First-principles data

| Crystal | Space group | Theory | Elastic stiffness C44 [GPa] | Elastic stiffness C55 [GPa] | Elastic stiffness C66 [GPa] |
|---|---|---|---|---|---|
| Zr3NbIn2 | No. 65 | r²SCAN | 59.9 | 64.4 | 12.6 |